Computed values

| formula | space group | functional | worst-axis resistivity scaling figure of merit ρ_0 × λ [×10⁻¹⁶ Ω m²] |
|---|---|---|---|
| Ga1 In1 Zn1 | C2/m, no. 12 | r2SCAN meta-GGA | 13.8 |